First-principles data

## amorphous SiO2 with 1.4 free OH per nm², etch step (*O)2SiF2 + HF(g) + H2O(g) → (*O)SiF3 + *OH + H2O(g) (HF breaking the Si-O back bond, with H2O as the proton's relay; once the site has reacted with 1 HF), at the Si that starts bonded to F at 1.58, F at 1.58, O at 1.59 and O at 1.61 Å, whose 1.61 Å bond breaks, 1.45 nm² cell
r2SCAN+rVV10 results
remark: this method missed its lab check on barriers; one patch of a glass that a learned potential made; one site of one small amorphous model; the surface is metastable, as it has a lower form
activation barrier relative to the adsorbed reactants: 0.97 eV
ΔE‡ measured from the separated reactants: -0.37 eV
ΔE‡_rev (adsorbed products → TS): 1.13 eV

## hydroxylated bixbyite In2O3(111) (3.4 bridging OH nm⁻²), reaction O-H* + In(EtCp) → O-In* + EtCpH (first ligand exchange), 1.78 nm² surface cell
r2SCAN+rVV10 results
remark: this method missed its lab check on barriers; a higher saddle may lie on the way
activation barrier relative to the adsorbed state: 1.36 eV
apparent barrier referenced to separated reactants: -0.31 eV
ΔE‡_rev (adsorbed products): 0.14 eV
overall kinetic barrier for reaction and desorption (largest cumulative climb between any state and a later one): 1.94 eV

## dimerized silicon (100)-(2×1) with one Si–H bond per dimer atom, reaction Si-H* + Zr(NEtMe)4 → Si-Zr(NEtMe)3* + HNEtMe (ligand exchange on a hydrogen-ended surface), 1.18 nm² supercell
HSE06-D3(BJ)//r2SCAN+rVV10 with a ωB97M-V cluster correction results
remark: not checked against measurements; crowded by its periodic images; the saddle covers only part of the step
energy barrier relative to the adsorbed reactants: 0.73 eV
E(TS) − E(separated reactants): -0.21 eV
ΔE‡_rev (adsorbed products → TS): 0.56 eV

## a-HfO2 slab with a surface OH concentration of 6.7 per nm², reaction O-H* + InMe3 → O-InMe2* + CH4 (first ligand exchange), 1.19 nm² supercell
rev-vdW-DF2//r2SCAN+rVV10 results
remark: r2SCAN+rVV10 missed its lab check on barriers; one patch of a glass that a learned potential made
energy barrier relative to the adsorbed reactants: 0.37 eV
E(TS) − E(separated reactants): -0.55 eV
ΔE‡_rev (adsorbed products → TS): 1.51 eV

## fluorinated α-Al2O3(0001), with 10.2 F per nm², ligand transfer F* + Al(C2H5)3 → C2H5* + AlF(C2H5)2, which hands C2H5 to a top Al atom (originally bonded to 2 O and 2 F), 1.37 nm² cell
RPBE//r2SCAN+rVV10 results
remark: r2SCAN+rVV10 missed its lab check on barriers; a higher saddle may lie on the way; the starting site has a lower form
activation barrier relative to the adsorbed state: -0.13 eV
energy of the TS referenced to the separated reactants: 0.17 eV
barrier for the reverse step, starting from the adsorbed products: 0.25 eV

## monolayer MoS2, etch step O3(g) → O (on 1 S) + O2 (near the surface, with no covalent bond to it) (O3 breaking its O-O bond), 1.40 nm² cell
HSE06-D3(BJ)//r2SCAN+rVV10 results
remark: not checked against measurements; a spin crossing wasn't calculated; its electronic state is in doubt
activation barrier relative to the adsorbed state: 0.86 eV
energy barrier for the back reaction: 3.20 eV
overall activation energy, taken as the largest climb from any state to a later one: 0.86 eV

## clean (2×2)-reconstructed GaAs(111)A surface, reaction Si2H6(g) → SiH3* + SiH3* (dissociative adsorption; SiH3 goes to the Ga atom and SiH3 to the As atom) at two bonded surface atoms (bare Ga and bare As), 1.66 nm² surface cell
HSE06-D3(BJ)//r2SCAN+rVV10 results
remark: r2SCAN+rVV10 missed its lab check on barriers
activation barrier relative to the adsorbed state: 1.58 eV
apparent barrier referenced to separated reactants: 0.99 eV
activation energy for the back reaction: 1.56 eV
overall reaction barrier, maximum energy rise from any state to a subsequent state: 1.58 eV

## Ge(100)-(2×1), with one I on each dimer atom, etch step (*Ge)2(*GeI)GeI + HI(g) → (*Ge)2GeI2 + *GeHI (HI breaking the Ge-Ge dimer bond), 1.28 nm² cell
HSE06-D3(BJ)//r2SCAN+rVV10 with a ωB97M-V cluster correction results
remark: r2SCAN+rVV10 missed its lab check on barriers
activation barrier relative to the adsorbed reactants: 2.67 eV
ΔE‡ measured from the separated reactants: 2.42 eV
energy barrier for the reverse reaction: 1.55 eV
effective barrier (largest energy rise from an earlier to a later state along the pathway): 2.67 eV

## 5-fold site of α-AlF3(01-12), ligand transfer F* + Zn(C2H5)2 → C2H5* + ZnF(C2H5), which hands C2H5 to a top Al atom (originally bonded to 5 F), 1.92 nm² surface cell
RPBE//r2SCAN+rVV10 results
remark: r2SCAN+rVV10 missed its lab check on barriers; a lower path may exist
activation barrier relative to the adsorbed state: 0.65 eV
energy of the TS referenced to the separated reactants: 1.12 eV
barrier for the reverse step, starting from the adsorbed products: 0.05 eV

## amorphous Si3N4 with 4.3 NH2 and 4.3 NH per nm², etch step (*N)Si(OH)3 + H2O(g) → *NH + Si(OH)4(g) (H2O breaking the last Si-N back bond; once the site has reacted with 2 H2O), at the Si that starts bonded to O at 1.63, O at 1.64, O at 1.64 and N at 1.71 Å, whose 1.71 Å bond breaks, 1.16 nm² cell
RPBE//r2SCAN+rVV10 results
remark: r2SCAN+rVV10 missed its lab check on barriers; its edge-sharing tetrahedra may be unusually reactive; one patch of a glass that a learned potential made; one site of one small amorphous model; the surface is metastable, as it has a lower form
activation barrier relative to the adsorbed reactants: 1.56 eV
ΔE‡ measured from the separated reactants: 1.43 eV
ΔE‡_rev (adsorbed products → TS): 1.42 eV

## bare (110) surface of InAs, etch step CH2F2(g) → CH2F (on 1 As) + F (on 1 In) (CH2F2 breaking its C-F bond), 1.57 nm² surface cell
HSE06-D3(BJ)//r2SCAN+rVV10 results
remark: not checked against measurements
activation barrier relative to the adsorbed reactants: 1.11 eV
ΔE‡ measured from the separated reactants: 0.78 eV
energy barrier for the reverse reaction: 1.43 eV
effective barrier (largest energy rise from an earlier to a later state along the pathway): 1.11 eV

## TiO2 termination of the clean tetragonal SrTiO3(001) surface, etch step CH2F2(g) → CH2F (on 1 O and 1 Ti) + F (on 1 Ti) (CH2F2 breaking its C-F bond), 1.21 nm² surface cell
r2SCAN+rVV10 results
remark: not checked against measurements
activation barrier relative to the adsorbed state: 1.32 eV
energy of the TS referenced to the separated reactants: 0.63 eV
energy barrier for the back reaction: 2.92 eV
overall activation energy, taken as the largest climb from any state to a later one: 1.32 eV

## silicon-rich hydrogenated amorphous silicon nitride (SiN:H) with 13% H (modelled as Si52N56H16), reaction Si-Si + HCl → Si-Cl + H-Si of one molecule with one Si-Si bond, at the bond with the lowest transition state found
PBE0-D3(BJ) on r2SCAN+rVV10 geometries results
remark: barely checked against measurements; the glass is a bond-switching model; probably about 0.2 eV too low, to judge by coupled cluster on molecules; the molecule may have easier ways to react; the attacked bond doesn't fully break; a higher saddle may lie on the way
transition-state energy above the molecule's lowest state beside the bond: 1.28 eV

## amorphous La2Si2O7, reaction Si-O + H2 → Si-H + H-O of one molecule with one Si-O bond, at one 1.61 Å bond picked as typical, with the attacked Si bonded to 4 O, and the leaving O to 1 Si and 2 La at angles of 95° and 139° to the bond
rev-vdW-DF2 on r2SCAN+rVV10 geometries results
remark: barely checked against measurements; a learned potential made the glass; other bonds change too; probably about 0.2 eV too low, to judge by coupled cluster on molecules; the search is unsure in glasses with a metal; includes the molecule's move from another atom, where it may react more easily; the attacked bond doesn't fully break
transition-state energy above the molecule's lowest state beside the bond: 2.20 eV

## H-covered Ge(001)-2×1, reaction SiH4(g) + H* → SiH3* + H2(g) (exchange with a surface group; the molecule's Si atom gives one of its own H atoms to the leaving group, and takes the surface's) at a surface Sn atom next to Ge, 2.56 nm² cell
r2SCAN+rVV10 results
remark: not checked against measurements; a lower path may exist
activation barrier relative to the adsorbed state: 2.38 eV
apparent barrier referenced to separated reactants: 2.18 eV
ΔE‡_rev (adsorbed products): 2.57 eV
overall kinetic barrier for reaction and desorption (largest cumulative climb between any state and a later one): 2.38 eV

## Si0.5Ge0.5(100)-(2×1), with one Cl on each dimer atom, etch step (*Si)SiCl3 → *SiCl + SiCl2(g) (SiCl2 leaving; once the site has reacted with 2 HCl), at the Si that starts bonded to Cl at 2.04, Cl at 2.04, Cl at 2.04 and Si at 2.38 Å, whose 2.04 Å bond breaks, whose 2.38 Å bond breaks, 1.22 nm² cell
r2SCAN+rVV10 results
remark: this method missed its lab check on barriers; includes the strain of a crowded layer; one random arrangement of the alloy
activation energy: 1.69 eV

## Ir(111) whose terrace holds 8.8 O atoms per nm², etch step *IrO2 + *O → IrO3(g) (the Ir is an adatom, and takes O from the terrace), 1.02 nm² surface cell
rev-vdW-DF2//r2SCAN+rVV10 results
remark: not checked against measurements; a higher saddle may lie on the way; its electronic state is in doubt
activation energy: 0.68 eV
barrier for the reverse step, starting from the adsorbed products: 0.92 eV

## otherwise clean InP(110), reaction Ga(CH3)2* → GaCH3* + CH3* (decomposition of an adsorbed fragment; the group's CH3 moves to a surface In atom that is bonded to its site, and its Ga atom bonds to a surface P atom that is two bonds from its site) at two bonded surface atoms (In-CH3 and P-Ga(CH3)2), 1.47 nm² cell
rev-vdW-DF2//r2SCAN+rVV10 results
remark: r2SCAN+rVV10 missed its lab check on barriers
activation energy: 0.79 eV
activation energy for the back reaction: 0.46 eV

## Pd(111) with 1.0 Cl per nm² on its terrace, etch step *PdCl + *Cl → PdCl2(g) (the Pd is an adatom, and takes Cl from the terrace), 1.05 nm² cell
RPBE//r2SCAN+rVV10 results
remark: not checked against measurements; a higher saddle may lie on the way; its electronic state is in doubt
activation energy: 0.06 eV
barrier for the reverse step, starting from the adsorbed products: 0.46 eV

## uncovered Pt(111) surface, reaction AlMe3 → AlMe2* + Me* (dissociative adsorption), 1.07 nm² surface cell
RPBE//r2SCAN+rVV10 results
remark: r2SCAN+rVV10 missed its lab check on barriers; a higher saddle may lie on the way; its electronic state is in doubt; other bonds change too; the saddle covers only a later part of the step
barrier height with respect to the start of the path: 0.03 eV
apparent barrier referenced to separated reactants: -1.20 eV

## β-ZrF4(100) with one added ZrF4 unit, ligand transfer F* + NbCl5 → Cl* + NbFCl4, which hands Cl to the added Zr atom (originally bonded to 6 F), 1.54 nm² surface cell
HSE06-D3(BJ)//r2SCAN+rVV10 results
remark: r2SCAN+rVV10 missed its lab check on barriers; a higher saddle may lie on the way; a lower path may exist
activation barrier relative to the adsorbed state: 0.35 eV
energy of the TS referenced to the separated reactants: -0.69 eV
barrier for the reverse step, starting from the adsorbed products: 0.40 eV
overall barrier height with desorption, max(Ej − Ei) for state j after state i: 1.15 eV

## clean Si(001)-2×1, strained by +3.0% in its plane, reaction Bi (second layer) + Si (top layer) → Bi (top layer) + Si (second layer) (direct exchange between the top two layers; the two bonded atoms swap places directly, with no adatom or vacancy to help), 2.51 nm² cell
r2SCAN+rVV10 results
remark: not checked against measurements; a bare dimer is flat rather than buckled in some state; its electronic state is in doubt; on this stretched face a flat dimer may be lower
activation energy from an intermediate: 0.70 eV
activation energy for the back reaction: 1.83 eV

## clean AlN(10-10) surface, reaction In(CH3)3(g) → In(CH3)2* + CH3* (dissociative adsorption; In(CH3)2 goes to the N atom and CH3 to the Al atom) at two top atoms that face each other across a trough (bare Al and bare N), 1.23 nm² surface cell
r2SCAN+rVV10 results
remark: this method missed its lab check on barriers; no saddle was found; the barrier from the intact adsorbed state is unknown
barrier height with respect to the start of the path: 0.00 eV

## fluorinated wurtzite ZnO(0001), with 5.6 bridging F per nm², etch step *ZnF2 + *O + HF(g) + H2O(g) → *ZnF2-F + *O-H + H2O(g), where F is shared with Zn and Zn (HF splitting its H-F bond over ZnF2 and O, with H2O as the proton's relay), 1.08 nm² cell
r2SCAN+rVV10 results
remark: not checked against measurements; a higher saddle may lie on the way; the barrier may be largely the molecule's release from another site; the polar slab has an unscreened field
activation barrier relative to the adsorbed state: 1.19 eV
energy of the TS referenced to the separated reactants: -0.99 eV